| Formula | Space group | Case | Functional | Remark | Result |
|---|---|---|---|---|---|
| (001) Y₄Ga₂N surface | I4/mmm | 14.8-Å-thick slab | r2SCAN+D3(BJ)+SOC | - | density of states within about 0.2 eV of the Fermi level 0.497 states/eV per atom |
| Al₃PO₇ | R3m | neutral vacancy on the O sublattice (V_O) (4-fold site), 33-atom host supercell, chemical potentials taken from the elemental phases | GGA-PBEsol | doubtful: two programs disagree under PBEsol | formation energy 5.42 eV |
| Ni2Ga2Al | P-3m1 | (11-20) surface, 4.0 Å film | GGA-PBEsol | - | work function 4.68 eV |
| Ti₃B₄ | Immm | Br at the B position (Br_B) (3-fold site), with 25% bromine | DFT-LDA | - | density of states within about 0.4 eV of the Fermi level 0.390 states/eV per atom |
| Mg₂ZrO₄ | C2/m | neutral vacancy on the Mg sublattice (V_Mg), supercell of 42 atoms | WC | - | net spin moment of the cell 2 μB; largest spin moment on one atom 0.569 μB |
| Sc₄PN₃ | Pm3̄m | - | RPA@r2SCAN | - | formation energy -1.59 eV per atom |
| Mg₃Zr₄ | P6₃/m | - | r2SCAN+rVV10 | - | volume 22.5 Å³ per atom |
| (101̄0) Sc₆WSb₂ surface | P6̄2m | 13.1-Å-thick slab | r2SCAN+SOC | - | work function 3.06 eV |